First-principles data

Q: What does r²SCAN give for gallium antimonate in P2₁/c?
A: The total (electronic + ionic) dielectric constant is 12.

Q: What does r²SCAN give for K₂InScS₄ in P3̄m1?
A: The total (electronic + ionic) dielectric constant is 12.

Q: What does GGA-PBEsol give for Na₃Sr₃P₂Sb in P6̄2m (remark: doubtful)?
A: The total (electronic + ionic) dielectric constant is 20.

Task: estimate the r²SCAN result for CsI2Cl in R-3m.
Answer: total (electronic + ionic) dielectric constant 11

Task: estimate the GGA-PBEsol result for Rb2K2OBr2 in I4/mmm (remark: doubtful).
Answer: total (electronic + ionic) dielectric constant 8

Q: What does r2SCAN+D3(BJ) give for rhombohedral LaGaO3 in R-3c?
A: The total (electronic + ionic) dielectric constant is 29.
Experimentally, LaGaO3 (distorted perovskite, Pnma) has a static permittivity of 25.

Task: estimate the r2SCAN+D3(BJ)-ATM result for Zn3Zr2TiN6 in P31m.
Answer: total (electronic + ionic) dielectric constant 53

Q: What does r²SCAN give for Zn₅Se₄Te in Imm2?
A: The total (electronic + ionic) dielectric constant is 10.